Computed values

RPBE on r2SCAN geometries predicts that Os impurity in W (Pm-3n) (remark: the same calculation in r2SCAN missed its lab check on differences between solutes) has an equilibrium vacancy-mechanism diffusion activation energy Q, measured from its lowest-energy site of 6.63 eV.
HSE06-D3(BJ)//r2SCAN+rVV10 with a ωB97M-V cluster correction predicts that the reaction O-H* + O-Ga(OH)2* → (O)2Ga(OH)* + H2O (condensation; following O-H* + GaMe3 → O-GaMe2* + CH4 and then O-GaMe2* + H2O → O-GaMe(OH)* + CH4 and then O-GaMe(OH)* + H2O → O-Ga(OH)2* + CH4; the grafted Ga is bonded to one O and one OH of the surface) on amorphous SiO<sub>2</sub> with a surface OH density of 4.1 nm⁻² (cell area 1.45 nm²) (remark: not checked against measurements; one patch of a glass that a learned potential made) has an energy of reaction including desorption of the gaseous product of 0.70 eV, a reaction energy to the bound products, pre-desorption of -0.35 eV and a desorption energy of the gaseous byproduct of 1.05 eV.